Crystal  Theory  Remark  Ideal work of separation [J/m2]
I4/mcm FeSn2(110) on R-3 MgPdF6(01-12)  r2SCAN+rVV10  this method failed a lab check: work of separation  3.33